Computed values

r2SCAN predicts that Ca$_{3}$Ag$_{4}$In$_{2}$ intermetallic (No. 12) (+1.2% uniaxial deformation along [100]) has a density of states within about 0.2 eV of the Fermi level of 0.535 states/eV per atom, an energy relative to the unstrained cell of 0.465 meV/atom and a uniaxial stress, positive in tension of 0.441 GPa.
PBEsol gives Hf$_{2}$Sn intermetallic (No. 139) (ε$_{biax}$ = -1.5% in the (001) plane) (remark: doubtful: the average over energy may be far from the value at the Fermi level itself, and can even change the other way) a density of states within about 0.2 eV of the Fermi level of 0.520 states/eV per atom.
rVV10 gives CmPt$_{2}$ (No. 227) (+1% uniaxial deformation along [111]) a density of states within about 0.2 eV of the Fermi level of 0.485 states/eV per atom, a spin polarisation near the Fermi level of -0.34 % and a largest spin moment on one atom of 6.713 μB.
AM05 gives L12 TiPt$_{3}$ (remark: doubtful) a density of states within about 0.2 eV of the Fermi level of 0.433 states/eV per atom and a mean Fermi velocity of 2.437 10⁵ m/s.
SCAN gives TiPtGe (titanium platinum germanide) (No. 129) (ε$_{biax}$ = +0.75% in the (001) plane) a density of states within about 0.2 eV of the Fermi level of 0.311 states/eV per atom.
rev-vdW-DF2 gives 1T-niobium(IV) sulfide (No. 164) (-1% uniaxial deformation along [11$\bar{2}$0]) a density of states within about 0.2 eV of the Fermi level of 0.553 states/eV per atom, a mean Fermi velocity of 4.741 10⁵ m/s, an energy relative to the unstrained cell of 0.937 meV/atom and a uniaxial stress, positive in tension of -1.577 GPa.
AM05 gives Ag$_{4}$Sn$_{2}$BiSb (silver tin bismuth antimonide) (No. 22) a density of states within about 0.2 eV of the Fermi level of 0.459 states/eV per atom.
HSE06 gives Hf4InBi (Cmmm) a density of states within about 0.2 eV of the Fermi level of 0.292 states/eV per atom.
HSE06 gives Co$_{3}$Pt$_{2}$Si$_{5}$ (cobalt platinum silicide) (No. 123) a density of states within about 0.2 eV of the Fermi level of 0.321 states/eV per atom.
LDA gives wolfram (W) (-1% uniaxial deformation along [110]) a density of states within about 0.2 eV of the Fermi level of 0.465 states/eV per atom, a mean Fermi velocity of 8.348 10⁵ m/s, an energy relative to the unstrained cell of 2.011 meV/atom and a uniaxial stress, positive in tension of -4.017 GPa.
PBEsol gives Zr2WRu3Si3 (Amm2) (-1.5% biaxial strain in the (001) plane) a density of states within about 0.2 eV of the Fermi level of 0.535 states/eV per atom, an energy relative to the unstrained cell of 8.224 meV/atom and a mean in-plane stress, positive in tension of -6.073 GPa.
HSE06 predicts that Zr$_{2}$HgGa intermetallic (No. 123) has a density of states within about 0.2 eV of the Fermi level of 0.472 states/eV per atom and a mean Fermi velocity of 6.373 10⁵ m/s.
PBEsol gives NaVS$_{2}$ (sodium vanadium sulfide) (No. 160) (+2% [11$\bar{2}$0] uniaxial strain, lateral dimensions fixed) (remark: not the ground state) a density of states within about 0.2 eV of the Fermi level of 1.015 states/eV per atom, a mean Fermi velocity of 0.865 10⁵ m/s, a spin polarisation near the Fermi level of 99.65 %, a largest spin moment on one atom of 1.828 μB, an energy relative to the unstrained cell of 1.260 meV/atom and a uniaxial stress, positive in tension of 1.522 GPa.
vdW-DF3-opt1 gives ordered TiI1.5Br1.5 (No. 38) a density of states within about 0.2 eV of the Fermi level of 0.780 states/eV per atom.
r2SCAN gives TiCo4Cu (F-43m) (remark: doubtful) a density of states within about 0.2 eV of the Fermi level of 0.963 states/eV per atom, a spin polarisation near the Fermi level of -52.85 %, a shear modulus (Hill average) of 65.62 GPa, a Young's modulus (Hill average) of 175.2 GPa, an elastic constant C11 of 241.2 GPa and an elastic constant C12 of 145.1 GPa.
r2SCAN gives VRuPdSi$_{3}$ (vanadium ruthenium palladium silicide) (No. 25) a density of states within about 0.2 eV of the Fermi level of 0.451 states/eV per atom.
r2SCAN predicts that Zr$_{2}$Te (zirconium telluride) (No. 63) has a density of states within about 0.2 eV of the Fermi level of 0.578 states/eV per atom.
SCAN gives ordered Pd$_{2}$In$_{0.5}$Ga$_{2.5}$ (No. 8) a density of states within about 0.2 eV of the Fermi level of 0.246 states/eV per atom.
r2SCAN gives AgCuInTe$_{3}$ (silver copper indium telluride) (No. 8) a density of states within about 0.2 eV of the Fermi level of 0.474 states/eV per atom.
r2SCAN predicts that YReFe$_{4}$ intermetallic (No. 216) (remark: doubtful: two programs disagree under PBEsol) has a density of states within about 0.2 eV of the Fermi level of 0.723 states/eV per atom, a spin polarisation near the Fermi level of 34.39 % and a largest spin moment on one atom of 2.623 μB.
vdW-DF3-opt2 gives HfPd5Al4 (P4/mmm) a density of states within about 0.2 eV of the Fermi level of 0.495 states/eV per atom.
PBEsol gives IrPd$_{3}$ intermetallic (No. 221) (with the lattice vectors of IrRh$_{3}$) (remark: doubtful) a density of states within about 0.2 eV of the Fermi level of 1.271 states/eV per atom and a mean Fermi velocity of 3.435 10⁵ m/s.
PBEsol gives Co$_{5}$Si (cobalt silicide) (No. 189) (remark: doubtful) a density of states within about 0.2 eV of the Fermi level of 1.328 states/eV per atom.
r2SCAN+D3(BJ) predicts that ZrSc$_{2}$Pt$_{3}$Hg$_{3}$ intermetallic (No. 38) (with the lattice vectors of ZrSc$_{2}$Pt$_{3}$Zn$_{3}$) has a density of states within about 0.2 eV of the Fermi level of 0.639 states/eV per atom.